Pd3Ag2Al [C2/m], neutral Ag vacancy (site 2 of 3), 36-atom cell by r2SCAN meta-GGA -> average outward relaxation of the first-neighbor shell around the defect -0.106 Å, largest displacement magnitude among host-lattice atoms 0.219 Å
InAl5As6 [C2], neutral As-on-In antisite, 48-atom cell by HSE06 hybrid DFT -> average outward relaxation of the first-neighbor shell around the defect -0.002 Å, largest displacement magnitude among host-lattice atoms 0.013 Å
W2Mo3S5Se5 [Cm], neutral Se-on-Mo antisite (next to 1 S and 5 Se), 30-atom cell by r²SCAN+D3(BJ) -> average outward relaxation of the first-neighbor shell around the defect 0.106 Å, largest displacement magnitude among host-lattice atoms 0.195 Å
monoclinic Sc3AlN4 [#10], neutral scandium on the aluminum site (ScAl), 32-atom host supercell by r2SCAN meta-GGA -> average outward relaxation of the first-neighbor shell around the defect 0.067 Å, largest displacement magnitude among host-lattice atoms 0.089 Å
hexagonal Ag5Se [#189], neutral vacancy on the silver sublattice (VAg) (next to 9 Ag and 3 Se), 36-atom host supercell by r2SCAN meta-GGA -> average outward relaxation of the first-neighbor shell around the defect -0.063 Å, largest displacement magnitude among host-lattice atoms 0.183 Å
hexagonal W3Se2Te4 [#187], neutral vacancy on the tungsten sublattice (VW) (next to 6 Te), 36-atom host supercell by r²SCAN+rVV10 -> average outward relaxation of the first-neighbor shell around the defect -0.064 Å, largest displacement magnitude among host-lattice atoms 0.351 Å
tetragonal Pb2SSe [#129], neutral vacancy on the selenium sublattice (VSe), 32-atom host supercell by r2SCAN meta-GGA -> average outward relaxation of the first-neighbor shell around the defect -0.127 Å, largest displacement magnitude among host-lattice atoms 0.510 Å
tetragonal La2Ni4GaSi3 [#115], neutral vacancy on the nickel sublattice (VNi) (site 3 of 3), 30-atom host supercell by r2SCAN meta-GGA -> average outward relaxation of the first-neighbor shell around the defect 0.102 Å, largest displacement magnitude among host-lattice atoms 0.284 Å
trigonal Zn4S2SeTe [#156], neutral vacancy on the zinc sublattice (VZn) (site 1 of 8), 48-atom host supercell by r2SCAN meta-GGA -> average outward relaxation of the first-neighbor shell around the defect 0.004 Å, largest displacement magnitude among host-lattice atoms 0.191 Å
ZrRuPdGa [I-4m2], neutral Zr vacancy, 32-atom cell by r2SCAN meta-GGA -> average outward relaxation of the first-neighbor shell around the defect -0.083 Å, largest displacement magnitude among host-lattice atoms 0.129 Å
monoclinic Sr2IrInO6 [#12], neutral vacancy on the oxygen sublattice (VO) (4-fold site), 30-atom host supercell by r2SCAN meta-GGA -> average outward relaxation of the first-neighbor shell around the defect -0.002 Å, largest displacement magnitude among host-lattice atoms 0.494 Å
Sc4AgAl3 [Pmmm], neutral Al-on-Sc antisite (next to 8 Al), 32-atom cell by r2SCAN meta-GGA -> average outward relaxation of the first-neighbor shell around the defect -0.108 Å, largest displacement magnitude among host-lattice atoms 0.130 Å